* Cu3AsSe3S (R3m, no. 160), P = 4 GPa: r2SCAN meta-GGA lattice constant a 7.662 Å, unit cell dimension c 9.245 Å, crystallographic density Dx 5.665 g/cm³, mean distance to the closest neighbouring atom 2.278 Å, shortest bond length from Cu to its first coordination sphere 2.217 Å, longest Cu bond length in the first coordination shell 2.352 Å
* RuPtO4 (Cmmm), at 6 GPa: HSE06 hybrid DFT average volume per atom 10.3 Å3/atom
* MgTlO6I (P312), at 8 GPa: MACE-MPA-0 (machine-learned potential) lowest zone-centre optic mode frequency (negative when imaginary) 93.89 1/cm
* Pd2AuIn4 (C2/m, no. 12), +3% [010]/[001] shear strain: r2SCAN meta-GGA DOS within ~0.2 eV of EF 0.387 states/eV per atom, elastic strain energy 2.030 meV atom⁻¹, shear stress 0.975 GPa